Calculated properties

[DFT-LDA] KScSe2 (space group P-3m1), (11-20) surface plane, 13.7 Å film: IP = 4.52 eV
[PBEsol+U] UBi2O6 (space group P-3m1): V/N = 13.8 Å^3/atom
[PBE0-1/3] Cr2Ga2Se3S3 (space group Cm): largest local magnetic moment (spin contribution) = 3.135 Bohr magnetons
[DFT (PBEsol)] Y4Ni3Bi8 (space group P-4m2), V_Ni[0] center (site 3 of 3), 30-atom cell: D(E) averaged from about 0.4 eV below to about 0.4 eV above E_F = 0.580 states/eV per atom
[MS-B86bl] Al2C (space group P63/mmc), (10-10) surface, 13.5 Å film: calculated energy gap = 0.00 eV
[r2SCAN meta-GGA] Ta3B2 (space group P4/mbm): V/N = 12.6 Å^3/atom
[r2SCAN meta-GGA] Pt2Al3 (space group P-3m1): unit-cell parameter a = 4.211 Å, c lattice constant = 5.190 Å [experiment: a = 4.208, c = 5.172 Å (Ni2Al3 type)]
[DFT-LDA] elpasolite K2NaCrF6, (110) surface plane, 5.8 Å film: magnetization M = 0.30 μB per atom
[SevenNet-l3i5 (machine-learned potential)] Hf3ZrMn4Rh4Ge4 (space group P-43m): maximum zone-centre vibrational frequency of the computational cell = 232.5 cm⁻¹, mixing enthalpy with respect to F-43m ZrMnRhGe and F-43m HfMnRhGe = -0.974 meV per atom
[r2SCAN+SOC] Y4As3Sb (space group Cmmm), S_As center (site 1 of 2), 1 in 12: D(E) averaged from about 0.4 eV below to about 0.4 eV above E_F = 0.123 states/eV per atom
[DFT (PBEsol)] IrCo2Al4 (space group Cmmm): Θ_D (elastic) = 497.8 K
[r2SCAN+rVV10] CaTiGeO5 (space group C2/c), Bi_Ge center, 1 in 4: calculated largest gap near E_F = 1.276 eV, calculated E_LUMO − E_HOMO = 0.394 eV